Computed values

[r²SCAN+rVV10] free-standing ZrO2 slab (parent phase: monoclinic P21/c, orientation: (-111), cation layers: 6), bare, doped with 1 Si for Zr per 44 Å² cell, dopants in the middle layers (remark: not checked against measurements): average effective coordination number (ECN) of silicon atoms = 4.0, average nearest-neighbor bond length of Si = 1.669 Å, average Bader charge on the silicon atoms = 3.19 e, mean bond-vector change far from the dopant atoms = 0.08 Å